{"compound": "orthorhombic PdS2", "system": "sheet, 1 layer", "method": "rev-vdW-DF2", "remark": "doubtful: it includes the strain energy of another functional's geometry", "ΔH_f [eV atom⁻¹]": -0.25}
{"compound": "In3GaSe4", "space_group": "Pm", "method": "DFT-LDA", "remark": "doubtful: it includes the strain energy of another functional's geometry", "ΔH_f [eV atom⁻¹]": -0.48}
{"compound": "Bi3SbS2Se4", "space_group": "Cm", "method": "r2SCAN+rVV10", "ΔH_f [eV atom⁻¹]": -0.41}
{"compound": "NaAgCo2O4", "space_group": "C2/m", "method": "DFT (PBE)", "remark": "doubtful: it includes the strain energy of another functional's geometry", "ΔH_f [eV atom⁻¹]": -0.90}